{"formula": "MoCp2 adsorbed on Mo/N-terminated β-Mo2N(001)", "xc": "RPBE//rev-vdW-DF2", "remark": "the same calculation in rev-vdW-DF2 missed its lab check", "energy of formation from Mo(s), CH4(g) and H2(g) [eV]": 12.49}
{"formula": "HfO2:La,Nb (3.12 and 3.12 cat%, respectively) in the monoclinic P21/c phase", "case": "stress-free, Hf30LaNbO64 SQS supercell, one configuration", "xc": "r2SCAN+rVV10", "effective number of nearest neighbors of La": 6.7, "average bond length lav of La [angstrom]": 2.346, "effective number of nearest neighbors of Hf": 6.7, "average bond length lav of Hf [angstrom]": 2.128, "effective number of nearest neighbors of Nb": 6.4, "average bond length lav of Nb [angstrom]": 2.044}
{"formula": "Al", "sg": "Fm-3m", "case": "Ag on Al's site at the intrinsic stacking fault on (111), relative to its site in the bulk", "xc": "PBEsol on rescaled r2SCAN geometries (VASP)", "remark": "not checked against measurements", "E_seg (hexagonal stacking, 1.2 Å from the fault midplane) [eV]": 0.020, "segregation energy in a cubic-stacked layer 3.5 Å from the fault centre [eV]": 0.045, "segregation energy in a cubic-stacked layer 5.8 Å from the fault centre [eV]": -0.025}
{"formula": "gaseous GeH2(C2H4)⁻", "case": "doublet, rearranged, anion of: (ethylene)dihydridogermanium", "xc": "ωB97X-D3(BJ)", "zero-point energy [eV]": 1.744}
{"formula": "isolated Ca atom on unsupported graphene with a tetravacancy centred on one C site, its three neighbours also missing", "case": "where the atom settles on the sheet", "xc": "r2SCAN+rVV10", "remark": "this method missed its lab check", "vertical distance from the sheet midplane [angstrom]": 1.18}
{"formula": "gaseous GaCpCl", "case": "name: chloro(cyclopentadienyl)gallium", "xc": "ωB97M-V//ωB97X-D3(BJ)", "remark": "not checked against measurements", "adiabatic ionisation potential (AIP) [eV]": 6.49}
{"formula": "gas-phase reaction [Ir(CO)4]2 → 2 Ir(CO)4", "xc": "a collision-limit estimate on ωB97M-V//PBE0-D3(BJ)", "remark": "not checked against measurements; the dimer is a loose pair", "log10(k∞,max/s⁻¹) at 200 °C": -1.1, "log10(k∞,max/s⁻¹) at 300 °C": 2.6, "log10(k∞,max/s⁻¹) at 400 °C": 5.2}
{"formula": "TiSi2", "sg": "Fddd", "case": "interstitial F, with a the shortest axis and c the longest", "xc": "PBEsol + defect scattering theory", "remark": "not checked against measurements; a host atom left its site as it relaxed", "orientationally averaged specific residual resistivity (dilute limit) [μΩ cm per at.%]": 22.6}
{"formula": "amorphous Ga-Zn oxide (Ga:Zn = 1:5)", "case": "O atom (bonded to 4 Zn; 3.47 Å from the defect) at an O vacancy (charge 0; the missing O was bonded to 1 Ga and 3 Zn; nearest metals Zn at 1.3 Å, Zn at 1.6 Å, Zn at 1.8 Å, Ga at 2.3 Å and Zn at 3.3 Å)", "xc": "r2SCAN", "remark": "such values missed their lab check; a learned potential made the glass", "¹⁷O quadrupolar coupling constant C_Q [MHz]": -3.84, "quadrupole asymmetry parameter η": 0.57}
{"formula": "wurtzite ZnO", "sg": "No. 186", "case": "vacancy–In complex (V_Zn–In_Zn), charge +1, spin 1, about Cs symmetry, nucleus: Zn with 4 O at 1.94 to 2.00 Å, 2.0 Å from the atom with the most spin, mean of 2 alike, the lower in isotropic coupling's size of 2 such", "xc": "r2SCAN on HSE06 geometries", "remark": "the isotropic part lacks core polarization", "⁶⁷Zn isotropic hyperfine interaction A_iso [MHz]": -10.1, "axial hyperfine parameter b(⁶⁷Zn) (where A∥ = a + 2b) [MHz]": -1.03}
{"formula": "ZB InP", "case": "Li-for-In substitution (Li_In), ground-state configuration in each charge state", "xc": "HSE06", "remark": "it may have changed its form", "change in defect formation energy at -2% biaxial strain in the (001) plane, most favorable orientation, charge state -1, Fermi level at the VBM [meV]": -172}
{"formula": "diamond cubic Si", "sg": "Fd-3m", "case": "Sr on Si's site", "xc": "DD-RSH-CAM", "remark": "a charge may not be stable", "lowest stable net charge [e]": -2}
{"formula": "fluorine atom occupying an interstitial hole at the Σ3 (111)[1-10] symmetric tilt CSL boundary in CsCl-structure IrAl", "case": "energetically preferred interstitial position, 0.62 nm² of boundary area per solute atom", "xc": "r2SCAN", "remark": "not checked against measurements", "energy change on segregation from an interstitial site in bulk IrAl (negative if energetically favourable) [eV]": -3.06}
{"formula": "gas-phase dissociative ionization e⁻ + Ni(PMe3) → Ni + PMe3⁺ + 2 e⁻", "xc": "r2SCAN-D4//ωB97X-D3(BJ)", "remark": "not checked against measurements; the double hybrid and the other functionals disagree; a ground state's spin is unsure; an electronic state is unsure", "thermochemical threshold Eth(0 K) [eV]": 9.09}
{"formula": "BN", "sg": "No. 216", "case": "tensile axis ∥ [100], all other σij = 0", "xc": "RPBE", "true stress σ at a tensile strain of 1% [GPa]": 7.05, "true stress σ at a tensile strain of 2.5% [GPa]": 17.6, "true stress σ at a tensile strain of 5% [GPa]": 35.0, "true stress σ at a tensile strain of 7.5% [GPa]": 51.8, "true stress σ at a tensile strain of 10% [GPa]": 68.0, "true stress σ at a tensile strain of 12.5% [GPa]": 83.3}
{"formula": "interstitial O2 molecule in a-InGaO with In:Ga = 1:5", "case": "void-adjacent site whose q = 0 configuration is triplet O2 with neither O metal-bound", "xc": "HISS", "remark": "a learned potential made the glass; not checked against measurements, and a related check on crystals missed; one site in one model; includes a lasting rearrangement of the glass", "trap depth Ec − Et (0/-2) [eV]": 1.34, "trap depth Ec − Et (-1/-2) [eV]": 1.21}
{"formula": "InGaZnO4 in the amorphous state", "case": "O atom (bonded to 2 Ga and 1 Zn; 3.53 Å from the defect) at interstitial H (charge -1; as H on metal; nearest metals Zn at 1.6 Å, Ga at 1.7 Å, Zn at 3.0 Å, Zn at 3.2 Å and Ga at 3.3 Å)", "xc": "LAK on r2SCAN geometries", "remark": "such values missed their lab check; a learned potential made the glass; usually not the lowest form at this charge", "¹⁷O quadrupolar coupling constant C_Q [MHz]": 3.72}
{"formula": "Pt2MoSi3", "sg": "No. 26", "case": "r2SCAN-optimized geometry with lattice parameters a < c < b", "xc": "HSE06 + Boltzmann transport with a constant mean free path", "remark": "not checked against measurements", "Δρ⊥/ρ0 (orbital, averaged over three axes, Bλ = 100 T·nm) [%]": 0.65, "Δρ⊥/ρ0 (orbital, averaged over three axes, Bλ = 1000 T·nm) [%]": 27, "orbital magnetoresistance with field parallel to current (average of three axes, B times mean free path = 100 T nm) [%]": 0.17, "orbital magnetoresistance with field parallel to current (average of three axes, B times mean free path = 1000 T nm) [%]": 6.4}
{"formula": "CoSi", "sg": "No. 198", "case": "random distribution of cobalt vacancies, defect-to-lattice-site ratio 6.2:100, corresponding to 12% of the cobalt positions", "xc": "r2SCAN on PBEsol geometries", "approx. Co share of PDOS(EF) [%]": 92, "approx. Si share of PDOS(EF) [%]": 8}
{"formula": "amorphous In-Ga-Zn oxide (In:Ga:Zn = 1:3:2)", "case": "O atom (bonded to 1 In, 1 Ga and 1 Zn; 3.58 Å from the defect) at interstitial H (charge +1; as a hydroxyl; nearest metals Zn at 2.4 Å, Zn at 2.5 Å, In at 2.6 Å, Zn at 2.7 Å and Zn at 3.0 Å)", "xc": "LAK on r2SCAN geometries", "remark": "such values missed their lab check; a learned potential made the glass", "¹⁷O quadrupolar coupling constant C_Q [MHz]": 3.81}
{"formula": "the reaction CH3CH2CH3* → CH3CHCH3* + H* on Si-terminated tetragonal WSi2(112)", "xc": "r2SCAN+rVV10//rev-vdW-DF2", "remark": "the same calculation in rev-vdW-DF2 missed its lab check", "ETS − EIS, with the adsorbed reactant as initial state [eV]": 1.28, "Ea,app (from the gas-phase reactant) [eV]": 0.96}
{"formula": "corundum (Al2O3)", "case": "vacancy–C complex (V_Al–C_Al), charge +1, spin 3/2, about C1 symmetry, nucleus: C with 3 O at 1.28 to 1.29 Å, part of the defect, 6.51 Å from the atom with the most spin", "xc": "HSE06", "remark": "a state with opposed spins is lower; the ground state is unsure", "isotropic ¹³C hyperfine coupling constant [MHz]": 0.01, "anisotropic ¹³C HFC A_aniso (A∥ = A_iso + 2A_aniso) [MHz]": 0.29, "spin-up minus spin-down electron count in the atom's Voronoi cell [electrons]": 0.000}
{"formula": "tricarbonyl(2,3-dimethylbutadiene)ruthenium adsorbed on bare Ru(0001)", "case": "coverage 0.99 × 10¹⁴ cm⁻², molecular state", "xc": "r2SCAN+rVV10", "remark": "at best metastable, as a reacted form is lower in r2SCAN+rVV10", "net charge of the adsorbed species by Bader partitioning [e]": -1.48, "adsorption-induced work function change [eV]": -1.03}
{"formula": "isolated neutral Re–Pt atom pair", "case": "b = 0 trajectory on the lowest electronic state found, as a function of relative translational energy", "xc": "scalar-relativistic PBE0", "remark": "not checked against measurements; lacks spin-orbit coupling, which matters here", "internuclear separation at closest approach for E = 1 eV [angstrom]": 1.856, "internuclear separation at closest approach for E = 3 eV [angstrom]": 1.792, "internuclear separation at closest approach for E = 10 eV [angstrom]": 1.649, "internuclear separation at closest approach for E = 30 eV [angstrom]": 1.461, "internuclear separation at closest approach for E = 100 eV [angstrom]": 1.225, "internuclear separation at closest approach for E = 300 eV [angstrom]": 1.002}
{"formula": "gas-phase electron-impact dissociative ionization e + CH3CF2CH3 → CH3CF2⁺ + CH3 + 2e", "case": "parent molecule: 2,2-difluoropropane", "xc": "r2SCAN-D4//ωB97X-D3(BJ)", "thermochemical threshold Eth(0 K) [eV]": 11.48}
{"formula": "Al2Cu", "sg": "No. 140", "case": "Na-for-Al substitution (Na_Al), rich limits from the elemental reference phases or the onset of spontaneous vacancy formation, neglecting secondary compound phases", "xc": "r2SCAN", "remark": "not checked against measurements", "Na impurity formation energy in the Cu-rich limit, referenced to bulk Na [eV]": 0.78, "Na impurity formation energy in the Al-rich limit, referenced to bulk Na [eV]": 1.02}
{"formula": "monoclinic HfO2", "sg": "P21/c", "case": "C on O's site next to interstitial H, charge -1, on the O site with 4 Hf at 2.14 to 2.25 Å, atom: C with 1 H at 1.11 Å, 4 Hf at 2.16 to 2.25 Å and 4 O at 2.65 to 2.77 Å, part of the defect", "xc": "PBEsol ΔSCF on r2SCAN geometries", "remark": "such values missed their lab check", "ΔEB(C 1s) relative to C_i (q = +4) [eV]": -10.44}
{"formula": "clean TiN(100) surface", "case": "C atom (bonded to 2 C and N) of intact adsorbed aniline, θ = 0.86 nm⁻²", "xc": "PBEsol ΔSCF on r2SCAN+rVV10 geometries", "remark": "its lab check passed, but had no case like this", "C 1s binding energy (referenced to the Fermi level, calibrated to one measured line) [eV]": 286.17}
{"formula": "AlCo", "sg": "No. 221", "case": "freestanding (100) thin film (t = 0.42 nm), atomic layers: 3, termination: Al on both faces", "xc": "r2SCAN on rescaled PBEsol geometries", "remark": "not checked against measurements", "energy per atom relative to the bulk crystal at 0 K (excess atoms referenced to Al metal) [eV per atom]": 0.433, "0 K surface excess energy per nominal area with a metallic Al reservoir for off-stoichiometric atoms [J/m²]": 1.31}
{"formula": "gaseous AsH", "case": "name: arsenic monohydride", "xc": "r2SCAN-D4//ωB97X-D3(BJ)", "remark": "not checked against measurements", "vertical ionisation energy (VIE) [eV]": 9.79, "EA (vertical) [eV]": 1.04, "adiabatic electron affinity Eea [eV]": 1.05, "vertical detachment energy (VDE) of the anion [eV]": 1.05}
{"formula": "β-Si3N4(0001) with 6.0 OH and 6.0 NH per nm²", "case": "reaction O-H* + HfCp(OMe)3 → O-Hf(OMe)3* + CpH (HfCp(OMe)3 = (cyclopentadienyl)trimethoxohafnium), 1.50 nm² cell", "xc": "r2SCAN+rVV10", "remark": "the slab has a lower form", "H–C separation at the saddle point for the bond that forms [angstrom]": 1.36, "Hf–O separation at the saddle point for the bond that forms [angstrom]": 2.14, "dTS(O–H) of the bond cleaved in the reaction [angstrom]": 1.29, "minimum possible magnitude of the transition state's imaginary frequency [cm-1]": 1071}
{"formula": "the aqueous cleavage of the Ge-H bond of GeH(GeH3)2-H (a cluster model of germanium) by HF", "case": "1 further explicit water, etchant at 1 mol/L, direct path with no adduct", "xc": "LC-ωPBE-D3(BJ)/SMD//B3LYP-D4", "remark": "this method missed its lab check; ωB97M-V's barriers for Ge and SiGe are far above those from measured etch rates", "ΔG‡(25 °C, largest rise from reactants or any earlier minimum) [kJ/mol]": 167.2, "base-10 logarithm of the per-bond Eyring rate in s⁻¹ at 25 °C and an etchant concentration of 1 mol L⁻¹": -16.5}